Simulation summary

PBEsol+D3(BJ) predicts that InAl2N3 (P3m1) (-3% uniaxial strain along [0001]) has a strain energy per atom of 11.46 meV per atom and a stress along the uniaxial loading direction (positive for tension) of -10.10 GPa.
GGA-PBEsol gives hexagonal barium nickel trioxide (BaNiO3) (P63mc) (+2.4% uniaxial strain along [1-100], other dimensions held) (remark: doubtful: the cells may differ in a second way, such as a distortion that only some of them made, so their differences needn't come from the stated change) a strain energy per atom of 4.303 meV per atom and a stress along the uniaxial loading direction (positive for tension) of 3.794 GPa.
r²SCAN predicts that K4SeSO6 (P3m1) (-2% biaxial strain in the (0001) plane) has a strain energy per atom of 2.963 meV per atom and a mean in-plane normal stress in the tension-positive convention of -1.295 GPa.
GGA-PBEsol predicts that tetragonal ordered In0.5Ga0.25Al0.25N (P-42m) (-1% biaxial strain in the (001) plane) has a strain energy per atom of 1.766 meV per atom and a mean in-plane normal stress in the tension-positive convention of -1.995 GPa.
PET-MAD-S 1.6 (machine-learned potential) predicts that ThCr2Si2-type LaNi2As2 (-1.5% biaxial strain in the (001) plane) has a strain energy per atom of 3.527 meV per atom and a mean in-plane normal stress in the tension-positive convention of -2.126 GPa.
PET-OMat-S+D3(BJ) (machine-learned potential) predicts that 3R-WS2 (R3m) (+3% biaxial strain in the (0001) plane) has a strain energy per atom of 25.17 meV per atom and a mean in-plane normal stress in the tension-positive convention of 7.475 GPa.
rev-vdW-DF2 predicts that galena (lead sulphide) (+4.5% shear strain between [110] and [001]) has a strain energy per atom of 3.470 meV per atom and a shear stress τ of 0.907 GPa.
DFT-LDA predicts that monoclinic CaGaH5 (P21) (+2% biaxial strain in the (001) plane) has a strain energy per atom of 1.929 meV per atom and a mean in-plane normal stress in the tension-positive convention of 1.874 GPa.
r²SCAN+rVV10 predicts that monoclinic ordered Sn0.25Ge0.75S (Pm) (-2.4% biaxial strain in the (001) plane) has a strain energy per atom of 8.278 meV per atom and a mean in-plane normal stress in the tension-positive convention of -2.645 GPa.
SG4 predicts that Pb3CdS2Se2 (R3m) (+2.4% shear strain between [11-20] and [1-100]) has a strain energy per atom of 1.054 meV per atom and a shear stress τ of 0.549 GPa.
GGA-PBEsol predicts that orthorhombic Sr4NiPtCu2P4 (Imm2) (+2% biaxial strain in the (001) plane) has a strain energy per atom of 7.468 meV per atom and a mean in-plane normal stress in the tension-positive convention of 2.950 GPa.
GGA-PBEsol predicts that zinc-blende BP (F-43m) (-0.8% uniaxial strain along [001]) has a strain energy per atom of 0.731 meV per atom and a stress along the uniaxial loading direction (positive for tension) of -2.524 GPa.
MACE-MPA-0 (machine-learned potential) gives triclinic Ag2GaBSSe3 (P1) (+2% biaxial strain in the (001) plane) a strain energy per atom of 2.717 meV per atom and a mean in-plane normal stress in the tension-positive convention of 0.992 GPa.
Stillinger-Weber (force field) gives cubic cadmium(II) sulfide (F-43m) (+1.5% uniaxial strain along [111]) a strain energy per atom of 1.925 meV per atom and a stress along the uniaxial loading direction (positive for tension) of 1.654 GPa.
r²SCAN+rVV10 predicts that Si3Ge2Sn (I-4m2) (-3.6% uniaxial strain along [001]) has a strain energy per atom of 9.518 meV per atom and a stress along the uniaxial loading direction (positive for tension) of -3.478 GPa.
rVV10 predicts that In3GaSe4 (R3m) (+1.6% uniaxial strain along [11-20], other dimensions held) has a strain energy per atom of 1.469 meV per atom and a stress along the uniaxial loading direction (positive for tension) of 0.985 GPa.